LAK on r2SCAN geometries gives an O atom (bonded to 1 In and 2 Ga; 2.77 Å from the defect) at an O vacancy (charge 0; the missing O was bonded to 2 In and 1 Ga; nearest metals Ga at 1.6 Å, In at 1.8 Å, In at 2.4 Å, Ga at 3.3 Å and Zn at 3.4 Å) in amorphous InGaZnO4 (cooled at 3 K/ps) (remark: such values missed their lab check; a learned potential made the glass) a ¹⁷O NMR quadrupolar coupling parameter C_Q of 4.55 MHz.